First-principles data

With PBEsol ΔSCF on r2SCAN+rVV10 geometries, we obtain for an O atom (in H3OSi; bonded to H and Si; accepting an H bond from O, donating an H bond to O) of the adsorbed product of the step O-SiH2I* + H2O → O-SiH2(OH)* + HI (earlier: SiH2I2 binds at O-H and loses I as HI) on amorphous SiO2 surface at a coverage of 4.1 OH per nm² (adsorbed at an areal density of 0.69/nm²) (remark: its lab check passed, but had no case like this; one small patch, and a learned potential made the glass; the surface is metastable, as it has a lower form; the product may have lower forms) an O 1s core-electron binding energy (CEBE) from the adsorbate-free substrate's vacuum level on a scale anchored to one measured line of 538.35 eV and an oxygen 1s core-electron binding energy shift (ΔCEBE) from the same level in the substrate of 0.19 eV.

Calculations on a surface O atom (bonded to H and Hf, and to Al of the adsorbate; 0.1 Å above the adsorbate-free surface's top heavy atom) beside intact adsorbed AlCl3 on OH-terminated m-HfO2(-111) (terminal OH: 2.3 nm⁻², bridging OH: 2.3 nm⁻²) (adsorbed at an areal density of 0.76/nm²) with HSE06 ΔSCF on r2SCAN+rVV10 geometries (remark: its lab check passed, but had no case like this) yield an O 1s core-electron binding energy (CEBE) from the adsorbate-free substrate's vacuum level on a scale anchored to one measured line of 537.23 eV and an oxygen 1s core-electron binding energy shift (ΔCEBE) from the same level in the substrate of 2.04 eV.

With HSE06 ΔSCF on r2SCAN+rVV10 geometries, we obtain for an O atom (bonded to O and Al of the surface; accepting an H bond from O) of adsorbed atomic O on amorphous Al2O3 surface at a coverage of 7.2 OH per nm² (adsorbed at an areal density of 0.90/nm²) (remark: one small patch, and a learned potential made the glass; the surface is metastable, as it has a lower form; at best metastable, as a reacted form is lower; a bond of the surface opens; less sure, as electrons probably drifted into a level that the hole pulls down) an O 1s core-electron binding energy (CEBE) from the adsorbate-free substrate's vacuum level on a scale anchored to one measured line of 537.69 eV and an oxygen 1s core-electron binding energy shift (ΔCEBE) from the same level in the substrate of 1.70 eV.